reaction Ru(Me-amd)2(CO)2(g) + 2 AlH3(N(CH3)3)(g) → Ru(s) + 2 AlH2(Me-amd)(g) + 2 N(CH3)3(g) + 2 CO(g) + H2(g), Me-amd: N,N'-dimethylacetamidinate / CCSD(T) with measured sublimation enthalpies / enthalpy of reaction at 298 K -0.14 eV